Computed values

LAK gives BaAgInGa₂ in Imm2 a N(E) within ~0.2 eV of E_F of 0.364 states/eV per atom.
SCAN gives WMoSi2C4 in P3m1 (+1% uniaxial strain along [0001]) a N(E) within ~0.2 eV of E_F of 0.387 states/eV per atom.